Relaxed structures from a DFT study of an ordered monolayer of the alkene C8H8 (Si-H* + R-CH=CH2 → Si-CH2CH2R*, R = phenyl) on Si(110), with one H on each top Si atom

They can include metastable forms, forms that only their symmetry keeps from distorting, and reference structures, such as a clean host or a free molecule. Many lattices were held, and may come from another functional. Learned potentials proposed many of the starting structures, and made any amorphous part.

A slab (16 C, 24 H and 20 Si atoms), relaxed in rev-vdW-DF2 with the first 8 atoms held:
60
Lattice="-3.8437 5.4358 0 -3.8437 -5.4358 0 0 0 36" pbc="T T F"
H -3.844 -4.562 1
H -5.766 -2.233 1
H -1.922 -2.233 1
H -3.844 0.874 1
Si -5.766 -1.359 2.214
Si -1.922 -1.359 2.214
Si -3.844 0 2.214
Si 0 0 2.214
Si -3.843 -4.08 4.144
Si -1.921 -2.718 4.134
Si -3.843 1.356 4.144
Si -1.921 2.718 4.134
Si -3.843 -5.435 6.079
Si -5.765 -1.36 6.055
Si -1.921 -1.36 6.055
Si -3.843 0.001 6.079
Si -3.841 -4.079 8.017
Si -3.841 1.357 8.016
Si -5.762 2.712 7.971
Si -1.918 2.712 7.971
Si -5.775 -1.337 9.859
Si -1.932 -1.336 9.859
Si -3.848 -5.428 9.955
Si -3.848 0.009 9.954
H -5.793 -2.217 11.082
H -1.95 -2.216 11.083
C -3.786 -4.521 11.645
H -4.468 -3.656 11.634
C -3.786 0.915 11.644
H -4.468 1.782 11.633
H -6.614 1.327 11.779
H -2.772 1.327 11.779
H -3.537 -0.974 12.711
H -5.185 -0.361 12.695
H -1.339 -0.363 12.697
H -3.535 4.46 12.71
C -4.129 -0.043 12.798
C -0.284 -0.045 12.799
H -5.033 -3.081 13.827
H -5.031 2.359 13.825
C -3.933 -4.915 14.187
C -3.936 0.524 14.186
C -4.487 -3.683 14.563
C -4.487 1.757 14.561
H -6.649 -1.185 14.871
H -2.812 -1.184 14.872
C -7.095 -0.227 15.155
C -3.256 -0.225 15.155
C -4.387 -3.231 15.879
C -4.388 2.208 15.877
H -4.839 -2.278 16.159
H -4.839 3.162 16.157
C -6.993 0.221 16.473
C -3.155 0.222 16.473
C -3.721 -3.997 16.839
C -3.725 1.442 16.838
H -6.452 -0.378 17.21
H -2.615 -0.378 17.21
H -3.646 -3.639 17.869
H -3.651 1.799 17.869

A slab (16 C, 24 H and 20 Si atoms), relaxed in rev-vdW-DF2 with the first 8 atoms held:
60
Lattice="7.6873 0 0 0 5.4358 0 0 0 36" pbc="T T F"
H 0 0.874 1
H 3.844 0.874 1
H 1.922 3.203 1
H 5.766 3.203 1
Si 0 0 2.214
Si 3.844 0 2.214
Si 1.922 4.077 2.214
Si 5.766 4.077 2.214
Si 0 1.354 4.148
Si 3.843 1.355 4.148
Si 1.921 2.72 4.137
Si 5.765 2.72 4.137
Si 3.842 0.003 6.085
Si 7.686 0.002 6.086
Si 1.921 4.076 6.061
Si 5.764 4.076 6.061
Si 3.841 1.357 8.024
Si 7.685 1.357 8.025
Si 1.919 2.715 7.979
Si 5.762 2.715 7.979
Si 1.929 4.099 9.87
Si 5.773 4.099 9.871
Si 0.003 0.012 9.967
Si 3.846 0.011 9.965
H 1.951 3.216 11.092
H 5.793 3.216 11.092
H 0.635 1.788 11.635
H 4.473 1.789 11.633
C 3.791 0.923 11.652
C 7.637 0.924 11.655
H 2.777 1.335 11.792
H 6.625 1.34 11.794
H 3.548 4.473 12.726
H 7.386 4.478 12.734
H 1.351 5.08 12.7
H 5.197 5.083 12.695
C 0.298 5.405 12.811
C 4.143 5.403 12.806
H 1.223 2.373 13.814
H 5.056 2.373 13.813
C 0.121 0.545 14.198
C 3.963 0.539 14.194
C 0.682 1.778 14.559
C 4.52 1.774 14.558
H 2.844 4.271 14.894
H 6.683 4.283 14.903
C 3.292 5.23 15.171
C 7.133 5.242 15.177
C 0.596 2.239 15.873
C 4.434 2.23 15.873
H 1.052 3.194 16.143
H 4.887 3.185 16.146
C 3.206 0.246 16.488
C 7.046 0.263 16.492
C 3.78 1.467 16.843
C 7.625 1.482 16.844
H 2.673 5.085 17.233
H 6.51 5.106 17.238
H 3.717 1.827 17.873
H 7.559 1.847 17.872

A slab (16 C, 24 H and 20 Si atoms), relaxed in rev-vdW-DF2 with the first 8 atoms held:
60
Lattice="7.6873 0 0 0 5.4358 0 0 0 36" pbc="T T F"
H 0 0.874 1
H 3.844 0.874 1
H 1.922 3.203 1
H 5.766 3.203 1
Si 0 0 2.214
Si 3.844 0 2.214
Si 1.922 4.077 2.214
Si 5.766 4.077 2.214
Si 7.682 1.358 4.133
Si 1.927 2.718 4.131
Si 3.849 1.353 4.151
Si 5.761 2.724 4.152
Si 1.937 4.09 6.041
Si 7.674 5.421 6.044
Si 3.858 0.016 6.1
Si 5.752 4.059 6.102
Si 7.678 1.378 7.928
Si 1.929 2.694 7.923
Si 3.848 1.337 8.071
Si 5.76 2.735 8.072
Si 0.035 0.036 9.827
Si 1.89 4.042 9.815
Si 5.804 4.123 10.008
Si 3.81 5.385 10.008
H 0.171 0.949 11.02
H 1.74 3.125 11.003
H 3.033 1.736 11.588
C 3.602 0.801 11.723
H 6.472 2.354 11.702
C 5.926 3.312 11.748
H 4.597 1.082 12.096
H 4.896 3.082 12.059
H 1.923 5.023 12.349
H 7.67 4.29 12.574
H 6.241 5.298 12.594
C 6.579 4.258 12.763
C 2.901 5.338 12.758
H 3.474 4.408 12.914
H 1.588 2.262 13.305
H 5.357 2.041 13.99
C 2.646 0.544 14.104
C 1.924 1.742 14.212
C 6.36 3.95 14.231
C 5.729 2.791 14.693
H 7.323 0.357 14.833
H 3.614 4.398 15.213
C 6.818 4.884 15.174
C 3.05 5.332 15.279
C 1.601 2.271 15.462
H 1.031 3.199 15.53
C 5.553 2.572 16.063
H 5.051 1.663 16.396
C 2.718 0.418 16.532
C 6.647 4.669 16.54
C 1.992 1.606 16.627
C 6.01 3.508 16.99
H 7.018 5.412 17.251
H 3.032 5.321 17.434
H 1.73 2.021 17.604
H 5.869 3.334 18.06

A slab (16 C, 28 H and 30 Si atoms), relaxed in rev-vdW-DF2 with the first 12 atoms held:
74
Lattice="11.531 0 0 0 5.4358 0 0 0 36" pbc="T T F"
H 0 0.874 1
H 3.844 0.874 1
H 7.687 0.874 1
H 1.922 3.203 1
H 5.766 3.203 1
H 9.609 3.203 1
Si 0 0 2.214
Si 3.844 0 2.214
Si 7.687 0 2.214
Si 1.922 4.077 2.214
Si 5.766 4.077 2.214
Si 9.609 4.077 2.214
Si 3.848 1.359 4.137
Si 7.689 1.353 4.144
Si 11.526 1.36 4.136
Si 1.922 2.718 4.135
Si 5.771 2.722 4.144
Si 9.604 2.723 4.147
Si 7.691 0.009 6.084
Si 1.921 4.082 6.054
Si 5.774 4.074 6.078
Si 9.606 4.07 6.087
Si 3.853 5.433 6.059
Si 11.523 5.433 6.057
Si 11.527 1.346 7.982
Si 3.847 1.362 7.977
Si 7.688 1.371 8.017
Si 1.919 2.696 7.954
Si 5.764 2.736 8.024
Si 9.616 2.73 8.038
Si 1.939 4.033 9.872
Si 0.039 5.4 9.886
Si 3.826 5.422 9.878
Si 7.703 5.416 9.919
Si 5.76 4.094 9.962
Si 9.628 4.078 9.988
H 0.16 0.839 11.105
H 3.712 0.824 11.125
H 1.945 3.157 11.104
H 7.717 0.829 11.165
H 10.137 2.088 11.391
H 4.554 2.638 11.514
H 6.261 2.205 11.554
C 5.571 3.066 11.557
C 9.643 3.05 11.606
H 8.602 2.802 11.877
H 11.361 4.057 12.501
C 10.354 3.719 12.803
H 5.163 4.815 12.813
C 5.716 3.861 12.871
H 6.778 4.123 13.034
H 9.803 4.621 13.126
H 0.835 1.935 13.252
C 10.479 2.735 13.942
C 0.032 1.847 13.992
C 5.181 3.041 14.021
H 6.882 1.704 14.086
H 3.348 4.167 14.187
C 5.897 1.935 14.505
C 3.915 3.307 14.558
C 9.475 2.621 14.912
H 8.635 3.324 14.9
H 0.948 0.165 14.99
C 0.098 0.852 14.97
C 5.363 1.121 15.505
C 3.376 2.493 15.557
H 5.93 0.258 15.866
C 10.608 0.73 15.916
C 9.534 1.625 15.89
C 4.098 1.396 16.032
H 2.383 2.71 15.958
H 8.737 1.548 16.633
H 10.65 5.377 16.67
H 3.676 0.753 16.807

A slab (16 C, 28 H and 30 Si atoms), relaxed in rev-vdW-DF2 with the first 12 atoms held:
74
Lattice="-7.6873 5.4358 0 -3.8437 -5.4358 0 0 0 36" pbc="T T F"
H -3.844 -4.562 1
H -5.766 -2.233 1
H -1.922 -2.233 1
H -7.687 0.874 1
H -3.844 0.874 1
H -5.766 3.203 1
Si -5.766 -1.359 2.214
Si -1.922 -1.359 2.214
Si -7.687 0 2.214
Si -3.844 0 2.214
Si 0 0 2.214
Si -5.766 4.077 2.214
Si -3.843 -4.075 4.136
Si -5.768 -2.714 4.142
Si -1.92 -2.714 4.141
Si -7.688 1.356 4.14
Si -3.844 1.355 4.14
Si -5.765 2.718 4.138
Si -5.769 -1.362 6.075
Si -1.916 -1.355 6.07
Si -11.525 0.006 6.061
Si -7.691 0.003 6.071
Si -3.845 -0.004 6.066
Si -5.767 4.072 6.066
Si -3.83 -4.062 7.979
Si -5.765 -2.726 8.003
Si -1.919 -2.691 8.013
Si -7.696 1.358 8.002
Si -3.844 1.351 7.992
Si -5.766 2.71 7.992
Si -5.77 -1.4 9.944
Si -1.936 -1.336 9.95
Si -7.675 -0.041 9.899
Si -3.886 -0.022 9.902
Si -0.009 -0.01 9.872
Si -5.775 4.073 9.912
H -3.834 -4.609 11.123
H -7.629 0.805 11.142
H -3.975 0.836 11.138
H -5.791 3.188 11.138
H -6.298 -3.367 11.366
H -2.353 -3.289 11.464
C -1.714 -2.393 11.519
H -8.363 2.669 11.463
C -5.755 -2.428 11.56
H -4.713 -2.721 11.776
H -7.377 -1.357 12.566
C -6.372 -1.75 12.802
C -1.907 -1.685 12.873
H -1.425 -0.69 12.874
H -2.983 -1.501 13.051
H -5.757 -0.884 13.107
H -4.693 2.166 13.483
H -10.311 1.219 13.643
C -6.481 -2.756 13.923
C -8.995 2.907 13.977
C -3.817 1.942 14.102
C -9.459 1.603 14.216
H -7.533 4.385 14.542
H -4.452 -2.477 14.621
C -5.378 -3.051 14.738
C -7.9 3.369 14.717
C -3.886 0.924 15.057
H -4.817 0.364 15.186
C -8.837 0.783 15.158
H -9.201 -0.235 15.322
C -5.442 -4.07 15.69
C -7.275 2.553 15.664
C -2.773 0.625 15.847
C -7.739 1.254 15.884
H -6.414 2.927 16.224
H -4.568 -4.288 16.309
H -2.821 -0.179 16.584
H -7.247 0.609 16.616

A slab (16 C, 28 H and 30 Si atoms), relaxed in rev-vdW-DF2 with the first 12 atoms held:
74
Lattice="11.531 0 0 0 5.4358 0 0 0 36" pbc="T T F"
H 0 0.874 1
H 3.844 0.874 1
H 7.687 0.874 1
H 1.922 3.203 1
H 5.766 3.203 1
H 9.609 3.203 1
Si 0 0 2.214
Si 3.844 0 2.214
Si 7.687 0 2.214
Si 1.922 4.077 2.214
Si 5.766 4.077 2.214
Si 9.609 4.077 2.214
Si 0.005 1.36 4.138
Si 3.843 1.351 4.145
Si 7.682 1.361 4.134
Si 1.927 2.722 4.145
Si 5.758 2.722 4.147
Si 9.61 2.719 4.135
Si 7.678 5.429 6.049
Si 0.013 0 6.061
Si 3.843 0.011 6.088
Si 1.929 4.071 6.083
Si 5.758 4.071 6.086
Si 9.614 4.085 6.052
Si 9.611 2.69 7.946
Si 0.008 1.352 7.988
Si 3.842 1.377 8.019
Si 7.684 1.354 7.963
Si 1.918 2.743 8.037
Si 5.771 2.733 8.037
Si 9.6 4.021 9.864
Si 3.848 5.43 9.925
Si 7.72 5.415 9.861
Si 11.49 5.4 9.889
Si 1.912 4.097 9.985
Si 5.781 4.095 9.977
H 11.339 0.815 11.123
H 7.854 0.856 11.08
H 9.583 3.148 11.098
H 3.872 0.846 11.168
H 1.256 2.111 11.291
H 6.566 2.286 11.498
C 1.842 3.007 11.551
C 5.873 3.133 11.629
H 2.857 2.641 11.777
H 4.888 2.69 11.853
H 0.256 4.106 12.585
H 7.364 4.369 12.614
C 1.233 3.646 12.815
C 6.338 4.005 12.813
H 5.704 4.906 12.906
H 1.882 4.459 13.189
H 7.817 1.808 13.49
H 10.462 2.341 13.512
C 1.049 2.576 13.866
C 11.332 1.97 14.065
C 6.32 3.241 14.116
C 7.14 2.116 14.295
H 3.132 2.553 14.448
C 2.149 2.091 14.588
C 11.189 0.899 14.952
H 4.829 4.501 15.035
H 10.209 0.434 15.09
C 5.465 3.618 15.158
C 2.009 1.026 15.479
C 7.096 1.382 15.479
H 7.731 0.5 15.6
C 0.762 0.42 15.659
H 2.881 0.668 16.034
C 5.42 2.886 16.349
H 0.654 5.009 16.341
C 6.233 1.763 16.511
H 4.741 3.193 17.149
H 6.196 1.184 17.437
